Simulation summary

Compound & Space group & Theory & Result \\
\hline
PbHgI$_2$ & R3m, no. 160 & r2SCAN+rVV10 & average partial charge on lead by Bader partitioning 0.97 e; average partial charge on mercury by Bader partitioning -0.01 e; average partial charge on iodine by Bader partitioning -0.48 e \\
Cs$_2$AcPuO$_6$ & Fm$\bar{3}$m, no. 225 & r2SCAN+U & average partial charge on cesium by Bader partitioning 0.84 e; average partial charge on actinium by Bader partitioning 2.32 e; average partial charge on plutonium by Bader partitioning 2.75 e; average partial charge on oxygen by Bader partitioning -1.13 e \\
MgSc$_2$S$_3$ & P$\bar{3}$m1, no. 164 & r2SCAN & average partial charge on magnesium by Bader partitioning 1.71 e; average partial charge on scandium by Bader partitioning 1.63 e; average partial charge on sulfur by Bader partitioning -1.65 e \\
Sr4Te3I2 & C2/m & r2SCAN+rVV10 & average partial charge on strontium by Bader partitioning 1.50 e; average partial charge on tellurium by Bader partitioning -1.46 e; average partial charge on iodine by Bader partitioning -0.80 e \\
Sr$_2$AgZn & Fm$\bar{3}$m, no. 225 & r2SCAN & average partial charge on strontium by Bader partitioning 1.26 e; average partial charge on silver by Bader partitioning -1.36 e; average partial charge on zinc by Bader partitioning -1.15 e \\
RbRhAs & P4/nmm, no. 129 & r2SCAN+rVV10 & average partial charge on rubidium by Bader partitioning 0.54 e; average partial charge on rhodium by Bader partitioning -0.21 e; average partial charge on arsenic by Bader partitioning -0.31 e \\
Na$_3$VO$_3$Se & R3c, no. 161 & r2SCAN & average partial charge on sodium by Bader partitioning 0.88 e; average partial charge on vanadium by Bader partitioning 2.05 e; average partial charge on oxygen by Bader partitioning -1.16 e; average partial charge on selenium by Bader partitioning -1.19 e \\
PbFCl-type CaHBr & - & r2SCAN+rVV10 & average partial charge on calcium by Bader partitioning 1.53 e; average partial charge on hydrogen by Bader partitioning -0.73 e; average partial charge on bromine by Bader partitioning -0.79 e \\
ScPtGe & P63mc & r2SCAN & average partial charge on scandium by Bader partitioning 1.65 e; average partial charge on platinum by Bader partitioning -1.50 e; average partial charge on germanium by Bader partitioning -0.14 e \\
MnGa$_2$S$_4$ & I$\bar{4}$2m, no. 121 & r2SCAN & average partial charge on manganese by Bader partitioning 1.23 e; average partial charge on gallium by Bader partitioning 1.32 e; average partial charge on sulfur by Bader partitioning -0.97 e \\
C$_4$H$_7$N$_9$ & P2$_1$/c, no. 14 & r2SCAN+rVV10 & average partial charge on carbon by Bader partitioning 0.95 e; average partial charge on hydrogen by Bader partitioning 0.16 e; average partial charge on nitrogen by Bader partitioning -0.54 e \\
NbMoS4 & Pm & r2SCAN+rVV10 & average partial charge on niobium by Bader partitioning 1.74 e; average partial charge on molybdenum by Bader partitioning 1.31 e; average partial charge on sulfur by Bader partitioning -0.76 e \\
MnPd$_4$Pt$_2$ & P1, no. 1 & r2SCAN & average partial charge on manganese by Bader partitioning 1.03 e; average partial charge on palladium by Bader partitioning -0.10 e; average partial charge on platinum by Bader partitioning -0.31 e \\
CsMgH$_3$ & R$\bar{3}$m, no. 166 & r2SCAN & average partial charge on cesium by Bader partitioning 0.77 e; average partial charge on magnesium by Bader partitioning 1.66 e; average partial charge on hydrogen by Bader partitioning -0.81 e \\
Mg$_3$Ir$_4$Ge$_4$ & Immm, no. 71 & r2SCAN & average partial charge on magnesium by Bader partitioning 1.62 e; average partial charge on iridium by Bader partitioning -1.51 e; average partial charge on germanium by Bader partitioning 0.30 e \\
Co2S3 & R-3c & r2SCAN & average partial charge on cobalt by Bader partitioning 0.79 e; average partial charge on sulfur by Bader partitioning -0.53 e \\
MnIr$_4$CuGa$_2$ & P4/mmm, no. 123 & r2SCAN & average partial charge on manganese by Bader partitioning 1.00 e; average partial charge on iridium by Bader partitioning -0.75 e; average partial charge on copper by Bader partitioning 0.34 e; average partial charge on gallium by Bader partitioning 0.84 e \\
Ca$_2$IrPdP$_2$ & Pmc2$_1$, no. 26 & r2SCAN & average partial charge on calcium by Bader partitioning 1.43 e; average partial charge on iridium by Bader partitioning -0.85 e; average partial charge on palladium by Bader partitioning -0.56 e; average partial charge on phosphorus by Bader partitioning -0.73 e \\
Na4NpSb3Te8 & R-3m & r2SCAN+rVV10 & average partial charge on sodium by Bader partitioning 0.85 e; average partial charge on neptunium by Bader partitioning 1.66 e; average partial charge on antimony by Bader partitioning 0.73 e; average partial charge on tellurium by Bader partitioning -0.90 e \\
Ba$_2$MnS$_3$ & Pnma, no. 62 & r2SCAN+rVV10 & average partial charge on barium by Bader partitioning 1.47 e; average partial charge on manganese by Bader partitioning 1.13 e; average partial charge on sulfur by Bader partitioning -1.35 e \\
K3TmV2O8 & P-3m1 & r2SCAN & average partial charge on potassium by Bader partitioning 0.87 e; average partial charge on thulium by Bader partitioning 2.25 e; average partial charge on vanadium by Bader partitioning 2.24 e; average partial charge on oxygen by Bader partitioning -1.17 e \\
Y$_2$MgRh$_4$P$_3$ & P$\bar{4}$m2, no. 115 & r2SCAN & average partial charge on yttrium by Bader partitioning 1.78 e; average partial charge on magnesium by Bader partitioning 1.59 e; average partial charge on rhodium by Bader partitioning -0.78 e; average partial charge on phosphorus by Bader partitioning -0.68 e \\
Ti$_5$Si & R32, no. 155 & r2SCAN & average partial charge on titanium by Bader partitioning 0.40 e; average partial charge on silicon by Bader partitioning -1.98 e \\
EuAlSn & P6$_3$/mmc, no. 194 & r2SCAN & average partial charge on europium by Bader partitioning 1.22 e; average partial charge on aluminum by Bader partitioning 0.57 e; average partial charge on tin by Bader partitioning -1.79 e \\